Simulation summary

At the BEEF-vdW on rev-vdW-DF2 geometries level, an ordered monolayer of the thiol C8H18S (R-SH → RS* + H*, R = octyl, H* on a surface anion) on bare α-Al2O3(0001) (5.11 molecules per nm², 1 per cell) (remark: this kind of calculation missed its lab check; such changes were mostly too negative) shows a coating-induced work function change Δφ from the vacuum level shift under flat-band conditions of 0.84 eV. At the r2SCAN+rVV10 level, the band of the bend of OH bonded to two Hf (the higher in wavenumber of 2 such; one mode per cell) at the reacting site after the step O-H* + SiMe2(NMe2)2 → O-SiMe2(NMe2)* + HNMe2 on HfO2(-111) (monoclinic, hydroxylated, terminal OH 2.3/nm², bridging OH 2.3/nm²) (1.3 nm² cell) (remark: such values missed their lab check in r2SCAN+rVV10; the product may have lower forms) shows a wave number (harmonic) of 934 1/cm and a harmonic band position after H → D exchange of 682 1/cm.